Computed values

## C15 LaNi2 [Fd-3m]
r2SCAN results
phonon free energy Fph(50 K): 23 meV atom⁻¹
phonon free energy Fph(100 K): 18 meV atom⁻¹
phonon free energy Fph(200 K): -7 meV atom⁻¹
phonon free energy Fph(298 K): -42 meV atom⁻¹
phonon free energy Fph(600 K): -196 meV atom⁻¹
phonon free energy Fph(1000 K): -459 meV atom⁻¹

## K6InTe4Cl [P63mc]
r²SCAN+rVV10 and r²SCAN results
dominant Raman mode frequency: 139 cm-1
area % of the strongest Raman peak: 32
absolute Raman efficiency of the dominant peak: 260 ×10⁻⁹ per cm per sr
total Raman scattering efficiency: 810 ×10⁻⁹ per cm per sr
mean optical dielectric constant: 3.94